Calculated properties

Crystal & System & Functional & Remark & Harmonic wavenumber [cm-1] \\
\hline
Q³ α-cristobalite SiO₂(101) surface (4.9 SiOH nm⁻²) & band of the symmetric Si-O stretch of O bonded to two Si (mixed with the Si-C stretch of CH2 bonded to C and Si; skeletal bend at Si bonded to C and three O; one mode per cell) at the reacting site after the step O-H* + Si(nPr)(OMe)3 → O-Si(nPr)(OMe)2* + MeOH, 1.6 nm² cell & r2SCAN+rVV10 & such values missed their lab check in r2SCAN+rVV10; the product may have lower forms; less sure, as it couples to atoms that were held & 759 \\